DFT results

r2SCAN gives Cr5Si3 in I4/mcm (no spin) a bulk modulus of 247 GPa.
r2SCAN predicts that Sc3HfN4 in Cmmm has a bulk modulus of 230 GPa.
r2SCAN+U predicts that vanadium monoxide in Cmcm has a shear modulus of 109 GPa and a Young's modulus of 272 GPa.
r2SCAN gives GaNi2Fe9 in P-3m1 a volume of 11.8 Å³ per atom.